Calculated properties

C4H6O3S2 [#14] by r2SCAN+rVV10 -> nearest neighbours (H–O) 1.01 Å, nearest neighbours (C–H) 1.09 Å, nearest neighbours (C–O) 1.23 Å, nearest neighbours (C–S) 1.64 Å
Sc4Cr2Ga3C3 [C2/c] by r²SCAN -> nearest neighbours (Cr–C) 1.99 Å, nearest neighbours (Sc–C) 2.26 Å, nearest neighbours (Ga–Ga) 2.55 Å
PuCsCl6 [#12] by r2SCAN+rVV10 -> nearest neighbours (Pu–Cl) 2.50 Å, nearest neighbours (Cs–Cl) 3.65 Å
YB [#62] by r²SCAN -> nearest neighbours (B–B) 1.71 Å, nearest neighbours (Y–B) 2.59 Å
IrNi9Ti2 [#12] by r²SCAN -> nearest neighbours (Ni–Ni) 2.46 Å, nearest neighbours (Ti–Ni) 2.50 Å, nearest neighbours (Ni–Ir) 2.53 Å
Au2Sr4N [#139] by r²SCAN -> nearest neighbours (Sr–N) 2.55 Å, nearest neighbours (Sr–Au) 3.18 Å
Cu9Mg2Gd [#194] by r²SCAN -> nearest neighbours (Cu–Cu) 2.45 Å, nearest neighbours (Gd–Cu) 2.87 Å, nearest neighbours (Mg–Cu) 2.87 Å
Pd9SnGe2 [P4/mmm] by r²SCAN -> nearest neighbours (Pd–Ge) 2.74 Å, nearest neighbours (Pd–Pd) 2.75 Å, nearest neighbours (Pd–Sn) 2.78 Å
Sn5AgAs4 [#139] by r²SCAN -> nearest neighbours (Sn–As) 2.81 Å, nearest neighbours (Ag–Sn) 2.87 Å
CuTi16S32 [R3m] by r²SCAN -> nearest neighbours (Cu–S) 2.23 Å, nearest neighbours (Ti–S) 2.37 Å
ZnFe6Sc12 [#204] by r²SCAN -> nearest neighbours (Fe–Fe) 2.16 Å, nearest neighbours (Sc–Fe) 2.56 Å, nearest neighbours (Sc–Zn) 3.14 Å
CuCsF3 [#140] by r2SCAN+U -> nearest neighbours (Cu–F) 1.86 Å, nearest neighbours (Cs–F) 3.03 Å
ordered RbCaAs0.5P0.5 [#99] by r2SCAN+rVV10 -> nearest neighbours (Ca–P) 2.89 Å, nearest neighbours (Ca–As) 2.94 Å, nearest neighbours (Rb–As) 3.43 Å, nearest neighbours (Rb–P) 3.45 Å
V2EuCaO8 [#119] by r²SCAN -> nearest neighbours (V–O) 1.71 Å, nearest neighbours (Eu–O) 2.34 Å, nearest neighbours (Ca–O) 2.36 Å
NiMg31O32 [#221] by r2SCAN+U -> nearest neighbours (Mg–O) 2.09 Å, nearest neighbours (Ni–O) 2.11 Å
AlCdBO4 [#82] by r²SCAN -> nearest neighbours (B–O) 1.48 Å, nearest neighbours (Al–O) 1.76 Å, nearest neighbours (Cd–O) 2.22 Å
Ni2ZnK3F9 [#164] by r2SCAN+U -> nearest neighbours (Ni–F) 2.00 Å, nearest neighbours (Zn–F) 2.02 Å, nearest neighbours (K–F) 2.84 Å
Pd2V3 [#139] by r²SCAN -> nearest neighbours (V–V) 2.56 Å, nearest neighbours (V–Pd) 2.62 Å
PbIrZrLi [#216] by r²SCAN -> nearest neighbours (Li–Pb) 2.83 Å, nearest neighbours (Li–Zr) 2.83 Å, nearest neighbours (Zr–Ir) 2.83 Å
CaCo(CO3)2 [R-3] by r2SCAN+U -> nearest neighbours (C–O) 1.29 Å, nearest neighbours (Co–O) 2.11 Å, nearest neighbours (Ca–O) 2.36 Å
GaCoMnCr [#216] by r²SCAN -> nearest neighbours (Cr–Ga) 2.56 Å, nearest neighbours (Cr–Mn) 2.56 Å, nearest neighbours (Mn–Co) 2.56 Å
MgHfAs2 [R-3m] by r²SCAN -> nearest neighbours (Hf–As) 2.72 Å, nearest neighbours (Mg–As) 2.76 Å
BiPd9Sc2 [#123] by r²SCAN -> nearest neighbours (Sc–Pd) 2.78 Å, nearest neighbours (Pd–Pd) 2.79 Å, nearest neighbours (Pd–Bi) 2.84 Å
Ba3Tb2IrO9 [P-3m1] by r²SCAN -> nearest neighbours (Ir–O) 1.93 Å, nearest neighbours (Tb–O) 2.16 Å, nearest neighbours (Ba–O) 2.91 Å